First-principles data

Q: What does r2SCAN give for monoclinic BiIn(BO3)2 [C2] (element: B)?
A: The avg. screening shift (B 1s) is 2.79 eV.